Simulation summary

r2SCAN gives GdBeGa (P-6m2) a D_calc of 6.94 g/cm^3, an E_hull (compound itself excluded from the hull) of 85 meV/atom, a cohesive energy E_c of 3.99 eV atom⁻¹ and a D(E_F) of 0.38 per eV per atom. PBE predicts that Ta4IrB4 (C2/m) has a volume per atom of 11.8 Å³/atom. r2SCAN+rVV10 gives AgTaCl7 (P-1) a computed lowest direct bandgap of 0.72 eV. PBE predicts that Sc2Ir3Sn3 (P6_3/mcm) has a volume per atom of 19.7 Å³/atom.